When STF-type SiO2 at 310 K and 2.2 bar (20% Xe in Kr, emptied to 0.02 bar) is calculated with VASP (rev-vdW-DF2), the delta loading is 0.831 mmol/g and the percentage released is 79.0 %.